First-principles data

[Hf(HO2)(OH)3(H2O)2]⁰(aq), distorted pentagonal bipyramidal, singlet, ligand bound by 1 O and 1 OH, protonated at coordinated O; ligand, in any protonation state: peroxide by B3LYP-D4/C-PCM with no outer waters => distance between hafnium and the coordinating oxygen of the ligand 2.100 Å, bond length from Hf to the ligand's OH 2.311 Å, min. bond length (Hf-OH) 2.035 Å, maximum Hf–OH bond distance 2.060 Å, shortest Hf–OH2 bond length 2.337 Å, largest Hf–O_w bond distance 2.359 Å